First-principles data

DFT-r2SCAN predicts that MgPdAg in P6_3/mmc, No. 194 has a nearest-neighbour bond length d(Mg–Pd) of 2.63 Å and a dNN(Ag–Ag) of 2.75 Å. DFT-r2SCAN gives DyNiP in P6_3/mmc, No. 194 a λ at the reflectance dip of 410 nm and a dip reflectivity R_dip of 27 %. DFT-r2SCAN predicts that VW4Ir5 in P4/mmm, No. 123 has a nearest-neighbour bond length d(V–Ir) of 2.67 Å, a nearest-neighbour bond length d(W–Ir) of 2.75 Å, a dNN(Ir–Ir) of 2.76 Å and a dNN(W–W) of 2.76 Å. DFT-r2SCAN gives La12Ni6Zn in Im-3, No. 204 a N_5d(EF) of La in states/(eV·La atom) of 0.96, a N_4f(EF) of La in states/(eV·La atom) of 0.096, a N_3d(EF) of Ni in states/(eV·Ni atom) of 0.24 and a N_3d(EF) of Zn in states/(eV·Zn atom) of 0.010. DFT-r2SCAN gives Sc8MgC5 in C2/m, No. 12 a bulk modulus of 90 GPa. r2SCAN+rVV10 predicts that C6H4O2N2 in P-1 has a B/G ratio of 2.01, a longitudinal sound velocity vL of 3.61 km s⁻¹, a transverse sound velocity of 1.98 km s⁻¹, a vm of 2.20 km s⁻¹, a Debye characteristic temperature of 304 K and a glass limit of κ_lat of 0.91 W/(m K). DFT-r2SCAN predicts that Ca2Y2Pd3 in R-3m, No. 166 has an absorptive part of the interband relative permittivity at 3 eV of 5.0 and an absorptive part of the interband relative permittivity at 5 eV of 5.9. DFT-r2SCAN gives ordered Mg2.5Zn2.5Rh in C2/m, No. 12 a nearest-neighbour bond length d(Rh–Zn) of 2.51 Å and a nearest-neighbour bond length d(Mg–Zn) of 2.67 Å. r2SCAN+rVV10 gives Cd[B(OH)4]2·2H2O in P2/c, No. 13 a V/N of 7.6 Å^3/atom. DFT-r2SCAN predicts that HfRhAu2 in Pmmn has an avg. Bader charge (Hf) of 1.88 e, an avg. Bader charge (Rh) of -0.63 e and an avg. Bader charge (Au) of -0.63 e. r2SCAN+rVV10 predicts that C8N4S3 in P2_1/c, No. 14 has a formation enthalpy of 0.47 eV/atom. DFT-r2SCAN gives Cr5Pt3 in Cmmm a magnetization of 0.34 T and an electron spin polarisation at εF of 13 %. DFT-r2SCAN gives Ca2Cu3Ge2 in C2/m, No. 12 (remark: metallic, and in good metals electrons carry most of the heat) a B/G ratio of 1.83, a longitudinal sound velocity vL of 4.75 km s⁻¹, a transverse sound velocity of 2.67 km s⁻¹, a vm of 2.97 km s⁻¹, a Debye characteristic temperature of 337 K and a glass limit of κ_lat of 0.81 W/(m K). DFT-r2SCAN predicts that Na2RaSn in Pmmn, No. 59 has a N_6d(EF) of Ra in states/(eV·Ra atom) of 0.013, a N_5s(EF) of Sn in states/(eV·Sn atom) of 0.003 and a N_5p(EF) of Sn in states/(eV·Sn atom) of 0.073. DFT-r2SCAN gives Y2CoZn3 in Cm, No. 8 a plasma frequency ωp of 2.60 eV, a square root of the mean-square Fermi velocity of 3.05 ×10⁵ m/s, a product of resistivity and mean free path of 24.3 ×10⁻¹⁶ Ω m², a smallest intraband plasma frequency of 1.95 eV, a max. plasma freq. of 3.38 eV and a ρ0λ along the best axis of 15.4 ×10⁻¹⁶ Ω m². DFT-r2SCAN predicts that MnCoAl2 in P4/mmm, No. 123 has an absorptive part of the interband relative permittivity at 0.5 eV of 28, an absorptive part of the interband relative permittivity at 0.75 eV of 23, an absorptive part of the interband relative permittivity at 1 eV of 25, an absorptive part of the interband relative permittivity at 1.25 eV of 22, an absorptive part of the interband relative permittivity at 1.5 eV of 18 and an absorptive part of the interband relative permittivity at 2 eV of 14. DFT-r2SCAN predicts that Cu2CdMnS4 in I-42m has a volume-normalized absorption cross section of a small nanosphere in water (400–700 nm) of 7.1 μm²/μm³ and a volume-normalized absorption cross section of a small nanosphere in water (700–1350 nm) of 26 μm²/μm³. DFT-r2SCAN predicts that La2Mo3O12 in P-421m has an avg. Bader charge (La) of 2.32 e, an avg. Bader charge (Mo) of 2.74 e and an avg. Bader charge (O) of -1.07 e. DFT-r2SCAN predicts that ordered Ag7Sn0.5Ge0.5 in Amm2, No. 38 has an electronic DOS at the Fermi energy of 0.26 per eV per atom. DFT-r2SCAN gives Pd4Zn8In in Pmm2, No. 25 a bulk resistivity times mean free path along the axis where the product is largest of 21.7 ×10⁻¹⁶ Ω m². DFT-r2SCAN predicts that Sc6Fe2Pd in Immm has an average atomic basin volume of scandium from Bader analysis of 14.9 Å3, an average atomic basin volume of iron from Bader analysis of 25.9 Å3 and an average atomic basin volume of palladium from Bader analysis of 36.3 Å3. DFT-r2SCAN gives ScRu2Ga in Fm-3m, No. 225 an avg. Bader charge (Sc) of 1.49 e, an avg. Bader charge (Ru) of -0.88 e and an avg. Bader charge (Ga) of 0.27 e. DFT-r2SCAN predicts that Mg4Au5Ge in P4/mmm, No. 123 has a nearest-neighbour bond length d(Mg–Au) of 2.81 Å and a nearest-neighbour bond length d(Au–Ge) of 2.86 Å. r2SCAN+rVV10 predicts that Ba2Sn2Sb2P in C2/m, No. 12 has a density of states at the Fermi energy including spin-orbit interaction of 0.28 per eV per atom. r2SCAN+U predicts that Ba3CaMo2O9 in C2, No. 5 has a magnitude of the Mo quadrupole coupling constant of 2.65 MHz and a max. NQR freq. (Mo) of 0.714 MHz. DFT-r2SCAN predicts that Sc8Au2C3N3 in P-3m1, No. 164 has a plasma frequency ωp of 2.71 eV, a square root of the mean-square Fermi velocity of 2.96 ×10⁵ m/s, a product of resistivity and mean free path of 23.0 ×10⁻¹⁶ Ω m², a smallest intraband plasma frequency of 0.54 eV, a max. plasma freq. of 3.29 eV and a ρ0λ along the best axis of 15.7 ×10⁻¹⁶ Ω m². DFT-HSE06 predicts that PdRuF6 in R-3 has a calculated E_gap of 2.31 eV. DFT-r2SCAN predicts that Nb5AlP2 in I4/mcm has a calculated E_gap of 0.00 eV. r2SCAN+U+rVV10 shifted to the HSE06 gap predicts that NbVCl6 in P-31m, No. 162 has a no(589 nm) of 2.00 and a refractive index nc at 589 nm of 2.63. DFT-r2SCAN gives Pd21Sn2P6 in Fm-3m, No. 225 a Pd 4d orbital occupancy per atom of 9.2, an occupied Pd 4d band centre relative to EF of -3.33 eV, a Sn 5s orbital occupancy per atom of 1.6, an occupied Sn 5s band centre relative to EF of -7.19 eV, a Sn 5p orbital occupancy per atom of 2.4 and an occupied Sn 5p band centre relative to EF of -3.84 eV. DFT-r2SCAN gives Cs2CuF4 in I4/mmm a V/N of 24.4 Å^3/atom. DFT-r2SCAN gives FrNa2SbS4 in I-42m, No. 121 a r2SCAN Eg w/o SOC of 2.74 eV.